Q: What does r²SCAN molecular dynamics give for one impact of a neutral 25 eV Ar atom on Si0.5Ge0.5(100)-(2×1), with one Cl on each dimer atom (incident along the normal, aimed at a point 0.1 Å from the middle of the widest gap between the top atoms, on a line that passes 1.85 Å from Ge 1.2 Å below the top and 0.23 Å from Ge 2.5 Å below the top, slab at 0 K, depths below the host's highest atom, negative above it) (remark: one trajectory, not a mean)?
A: The gain in potential energy (at 1.2 fs) is -0.03 eV, the gain in potential energy (at 7.1 fs) is 0.03 eV, the gain in potential energy (at 13 fs) is 0.31 eV, the gain in potential energy (at 19 fs) is 0.86 eV, the gain in potential energy (at 25 fs) is 1.15 eV and the gain in potential energy (at 31.1 fs) is 0.89 eV.

Q: What does DD-r²SCAN give for Fe_Si in c-silicon (most favourable atomic arrangement for each defect charge) (remark: the spin is unsure)?
A: The relaxation volume (charge 0) is 1.4 Å³, the slope of the formation energy with tensile biaxial strain in the (001) plane (charge 0, minimum over orientations) is -31 meV/%, the slope of the formation energy with tensile biaxial strain in the (001) plane (charge 0, maximum over orientations) is 28 meV/%, the slope of the formation energy with tensile strain under uniaxial stress along [110] (charge 0, minimum over orientations) is -14 meV/% and the slope of the formation energy with tensile strain under uniaxial stress along [110] (charge 0, maximum over orientations) is 13 meV/%.

Q: What does r2SCAN meta-GGA give for zirconia [P4₂/nmc, No. 137] (tetragonal structure, in shear on (010) along [100], other stresses relaxed) (remark: not checked against measurements; in r2SCAN an instability sets in before the peak)?
A: The engineering shear strain at the peak stress is 19.5 %.

Task: estimate the r²SCAN-D4//ωB97X-D3(BJ) result for the gas-phase ion-pair formation e⁻ + NHSiMe3 → SiMe3⁺ + NH⁻ + e⁻ (parent molecule: trimethylsilylaminyl radical) (remark: not checked against measurements).
Answer: thermochemical threshold energy at 0 K 9.83 eV

Task: estimate the RPBE ΔSCF on r²SCAN+rVV10 geometries result for a surface Rh atom (bonded to 9 Rh, and to C of the adsorbate; 0.1 Å above the adsorbate-free surface's top heavy atom) beside intact adsorbed CF3 on adsorbate-free Rh(111) (areal coverage of 1.01 per square nanometer) (remark: its lab check passed, but had no case like this).
Answer: core-level Rh 3d5/2 binding energy (from the Fermi level, calibrated to one measured line) 307.21 eV and core-level Rh 3d5/2 binding-energy shift (relative to the substrate's own line) -0.01 eV

Q: What does r2SCAN meta-GGA give for an O atom (of a hydroxyl; neighbours Zn at 2.00 Å (which has 3 O), Zn at 2.11 Å (4 O), Zn at 2.16 Å (5 O); H at 0.991 Å; 0.99 Å from the defect) at interstitial H (charge -1; as a hydroxyl; nearest metals Zn at 2.3 Å, Zn at 2.6 Å, Zn at 2.6 Å, In at 2.7 Å and Ga at 3.0 Å) in amorphous mixed oxide of indium, gallium and zinc in the atomic proportions 5:1:3 (remark: such values missed their lab check; a learned potential made the glass; it may ionize in a larger cell; metals trap two of the electrons, and in HSE06 such forms are almost never as stable as charge +1)?
A: The quadrupole coupling C_Q of ¹⁷O is -4.68 MHz and the field-gradient asymmetry η is 0.32.

Q: What does ωB97M-V/SMD//B3LYP-D4 give for the aqueous-phase reaction between H₂O₂ and Si(GeH₃)₂(OSiH₃)₂ forming H₂O and Si(GeH₃)(OGeH₃)(OSiH₃)₂ (solutes in molecular (undissociated) form, 1 M in pure water, implicit solvation only) (remark: checked against only a few measurements)?
A: The Gibbs energy of reaction at 25 °C is -473.3 kJ/mol and the electronic energy of reaction is -490.5 kJ/mol.

Task: estimate the r²SCAN-D4/SMD//B3LYP-D4 result for Si–O bond cleavage in Si(OSiH₃)F₂-OSiH₃ (a cluster model of SiO₂) by HF in aqueous solution (explicit solvation by 4 further H2O, 1 mol dm⁻³ etchant, by an associative mechanism) (remark: this method missed its lab check).
Answer: Gibbs energy of the fourth transition state relative to the separated reactants (Si-O breaks, 25 °C) 34.8 kJ/mol and Gibbs energy of the product complex relative to the separated reactants (25 °C) 19.3 kJ/mol

Task: estimate the DFT (PBEsol) result for C15 ZrMo₂ (remark: not checked against measurements).
Answer: Fermi surface area summed over both spins 26.8 Å⁻², mean Fermi velocity 6.13 ×10⁵ m/s and density of states at the Fermi level 0.529 states/(eV atom)

Q: What does r2SCAN meta-GGA give for Hᵢ-C_O in alpha-quartz silica (charge -1, C1 symmetry, local vibrational mode: the highest of 2, mainly a stretch of C-H)?
A: The anharmonic fundamental wavenumber (along this mode alone) is 3084 cm-1, the anharmonic first-overtone wavenumber is 6064 cm-1, the anharmonic fundamental wavenumber (with D in place of H) is 2282 cm-1, the anharmonic H/D wavenumber ratio is 1.351 and the anharmonic change of the wavenumber (from the harmonic one) is -3.3 %.

Task: estimate the ωB97M-V//ωB97X-D3(BJ) result for gaseous SeO(OH)2 (name: dihydroxooxoselenium).
Answer: Se 4p share of the extra electron's orbital in the fragmented anion 52 %, O 2p share of the extra electron's orbital in the fragmented anion 45 % and root-mean-square radius of the extra electron's orbital in the fragmented anion 1.6 Å

Q: What does PBE0-D3(BJ)//ωB97X-D3(BJ) give for the NbFCl₂ + Cl⁻ channel of DEA to gaseous NbFCl₃ (remark: not checked against measurements)?
A: The thermochemical threshold energy at 0 K is 0.53 eV.

Task: estimate the CCSD(T)//ωB97X-D3(BJ) result for the EI fragmentation MgCl(NH₂) + e⁻ → [NH₂]⁺ + MgCl + 2e⁻ (gas phase) (remark: not checked against measurements).
Answer: thermochemical threshold energy at 0 K 14.71 eV

Q: What does r²SCAN+rVV10 give for the reaction O(g) → O(surface) on initially bare Al(111), after adsorbing 1.2 O per nm² (0.83 nm² cell) (remark: this method missed its lab check)?
A: The mean reaction energy (from zero up to this coverage) is -7.40 eV.

Task: estimate the RPBE//rev-vdW-DF2 result for ligand dissociation Ir(CH₃NC(CH₃)NCH₂)* → Ir* + CH₃NC(CH₃)NCH₂* on the mixed Al/Ir-terminated (110) face of IrAl (remark: this method puts whole depositions too far uphill).
Answer: reaction energy (each species adsorbed separately) 0.05 eV

Task: estimate the HSE06 (relaxed in HSE06) result for one hydrogen atom at an oxygen vacancy site in a-InGaZnO₄ (cooling rate of 3 K/ps) (EF − E_CBM = 0, vs. ½O₂ and ½H₂) (remark: a learned potential made the glass; not checked against measurements).
Answer: standard deviation over sites of the formation energy (charge +1) 0.43 eV

Q: What does DD-r²SCAN give for Znᵢ in cuprous oxide [Pn-3m, No. 224] (most stable configuration on the diffusion path) (remark: a rival form or path lies close; not checked against measurements)?
A: The lowest principal value of the elastic dipole (positive if it expands the crystal) (charge 0) is 1.3 eV, the middle principal value of the elastic dipole (positive if it expands the crystal) (charge 0) is 2.8 eV and the highest principal value of the elastic dipole (positive if it expands the crystal) (charge 0) is 6.4 eV.

Q: What does PW6B95-D3(BJ)//ωB97X-D3(BJ) (ωB97X-V for some structures) give for the gas-phase reaction MoOF4 + Si(OH)(CH3)(OSiH3)2 → MoO(OSi(CH3)(OSiH3)2)F3 + HF (second reactant: a molecular model of a silanol beside a methyl; surface modeled: a low-k organosilicate) (remark: not checked against measurements)?
A: The activation enthalpy at 298 K (from separated reactants, singlet path) is -2.9 kJ/mol.

Task: estimate the r²SCAN+rVV10 result for polar orthorhombic (Pca21) Hf₀.₅Zr₀.₅O₂ ((101)-oriented film, ε = -3% (biaxial), one Hf₁₆Zr₁₆O₆₄ special quasirandom structure, monodomain, x1 along the long cell axis, x3 along P referenced to fluorite) (remark: not checked against measurements).
Answer: elastic constant C11 449 GPa, elastic constant C22 384 GPa, elastic constant C33 389 GPa, elastic constant C23 138 GPa, elastic constant C13 139 GPa and elastic constant C12 200 GPa

Task: estimate the r²SCAN+rVV10//rev-vdW-DF2 result for the reaction MoF6(g) + 3 chd(g) → Mo(s) + 3 C6H6(g) + 6 HF(g) (chd: 1,3-cyclohexadiene) (remark: this method missed its lab check, putting depositions too far uphill).
Answer: electronic reaction energy 1.15 eV, reaction free energy with each gas at 1 bar (200 °C) -2.26 eV, reaction free energy with each gas at 1 bar (300 °C) -2.92 eV and reaction free energy with each gas at 1 bar (400 °C) -3.59 eV

Task: estimate the LC-ωPBE-D3(BJ)/SMD//B3LYP-D4 with no outer waters and a literature proton hydration energy result for the aqueous half-reaction [MoOF4(HF)] + e⁻ ⇌ [MoF5(OH)]⁻ (remark: the same calculation in ωB97M-V/SMD missed its lab check; the method's mean absolute error on like measurements is 0.44 V).
Answer: standard reduction potential vs SHE 1.01 V

Task: estimate the r²SCAN+rVV10 result for wurtzite Al0.75Sc0.25N with In on 12.5% of the cation sites (stress-free, one quasi-random Al30Sc12In6N48 cell, single domain) (remark: not checked against measurements).
Answer: elastic constant C11 306 GPa, elastic constant C12 142 GPa, elastic constant C13 125 GPa, elastic constant C33 245 GPa and elastic constant C44 93 GPa

Task: estimate the LC-ωPBE-D3(BJ)/SMD//B3LYP-D4 result for Y–O bond cleavage in YF₂(H₂O)-OY(OH)₂(H₂O) (a cluster model of Y₂O₃) by HF in aqueous solution (3 additional explicit waters, etchant concentration 1 mol/L, via initial coordination of the entering group to the metal) (remark: this method missed its lab check; the change with temperature is unreliable; the metal has fewer neighbors than in many solids, so may react far more easily than its film; the metal may hold too few waters; ωB97M-V's barriers on metals are below measured ones; forms with a further bridge, which can be much lower, were left out).
Answer: log10 of the Eyring rate per bond in s⁻¹ (80 °C, 1 mol/L of etchant) 6.4

Q: What does optB88-vdW on rev-vdW-DF2 geometries give for an ordered monolayer of the phosphonic acid C12H27O3P (R-PO(OH)2 → RPO3* + H2, R = dodecyl) on bare TiN(100) (remark: this kind of calculation missed its lab check)?
A: The packing density with the lowest energy per molecule (out of 3.2, 3.74 and 4.48) is 3.20 molecules/nm².

Task: estimate the rev-vdW-DF2 result for the reaction Mo(CH3C(CH2)(CH3)N)((CH3)3CN)(N(CH3)2)2* → Mo((CH3)3CN)(N(CH3)2)2* + CH3C(CH2)(CH3)N* on Si-terminated Mo3Si(110) (remark: this method puts whole depositions too far uphill).
Answer: reaction energy (each species adsorbed separately) -0.39 eV

Q: What does DFT-LDA give for tetragonal Hf₀.₅Zr₀.₅O₂:La,Ta (P42/nmc, 12.5% La and 12.5% Ta relative to all cations) (0 GPa, Hf₁₂Zr₁₂La₄Ta₄O₆₄ quasirandom supercell, single configuration) (remark: not checked against measurements; the tetragonal cell is distorted, and is tetragonal only on average; the atoms moved further after the cell was relaxed, which leaves some stress)?
A: The shortest edge of the pseudocubic cell is 5.100 Å, the middle edge of the pseudocubic cell is 5.110 Å and the longest edge of the pseudocubic cell is 5.145 Å.

Q: What does optB88-vdW//r²SCAN+rVV10 give for MoOCl4 adsorbed on a full inhibitor layer of butanal (bound by butanal → C4H7O* + ½ H2; 4.0 per nm²), less one molecule per cell, on bare W(110) (1.48 nm² cell) (remark: not checked against measurements)?
A: The molecular adsorption energy (negative if bound) is -3.56 eV.

Q: What does HSE06+rVV10 on r²SCAN+rVV10 geometries give for one Zn atom on a free-standing h-BN sheet, one layer thick, with a 21.8° grain boundary built from 5-7 dislocation cores with B-B bonds (remark: the same calculation in r2SCAN+rVV10 missed its lab check)?
A: The binding energy (at its deepest site, against the free atom, positive if bound) is 0.18 eV, the energy relative to the free atom (at the transition state for passing through) is 4.96 eV, the energy relative to an adatom on the pristine sheet (at its deepest site) is -0.03 eV and the energy relative to an adatom on the pristine sheet (at the transition state for passing through) is 5.10 eV.

Q: What does RPBE//r²SCAN+rVV10 give for MoO2Cl2 adsorbed on clean ruthenium (0001) surface (simulation cell cross-section 1.01 nm²) (remark: not checked against measurements; the adsorbed molecule has a nearly broken bond)?
A: The molecular adsorption energy (negative if bound) is -1.07 eV.

Task: estimate the r²SCAN+rVV10 result for the reaction H2 → H* + H* on clean copper (111) surface (simulation cell cross-section 0.88 nm²) (remark: this method missed its lab check on barriers).
Answer: activation barrier (from the adsorbed state) 0.37 eV and transition-state energy (relative to the separated reactants) 0.33 eV

Q: What does rev-vdW-DF2 give for the band of the O-H stretch of hydrogen-bonded OH bonded to two Hf (the lower in wavenumber of 2 such; one mode per cell) at the reacting site after the step O-H* + HfI4 → O-HfI3* + HI on hydroxylated monoclinic HfO2(-111), with 2.3 terminal OH and 2.3 bridging OH per nm² (1.3 nm² cell) (remark: such values missed their lab check in r2SCAN+rVV10; the product may have lower forms)?
A: The harmonic wavenumber is 2824 cm-1.

Q: What does ωB97M-V//ωB97X-D3(BJ) give for the gas-phase dissociation FeCpMe(CO)⁻ → FeMe(CO)⁻ + Cp (remark: not checked against measurements; spin-contaminated)?
A: The dissociation energy at 0 K is 3.06 eV.